Calculated properties

PET-MAD-S 1.6 (machine-learned potential) run on Fr2Na3Br5 in C2/m, (100) surface, 13.2 Å film finished: E_surf = 0.23 J/m^2
r2SCAN+D3(BJ) run on orthorhombic Al4As4GaP (100) in Imm2, no. 44, 8.0 Å film finished: ionization potential = 5.66 eV
PBEsol run on cubic Th-Ni-Pb compound ThNiPb (110) in F-43m, no. 216, 7.0 Å film finished: E_vac − EF = 3.56 eV
PBEsol+DMFT run on tetragonal Zr-Co compound Zr2Co in I4/mcm, no. 140 finished: largest screened d-shell local moment in the paramagnetic phase = 0.156 μB, largest instantaneous d-electron local moment = 1.442 μB, quasiparticle mass enhancement = 1.132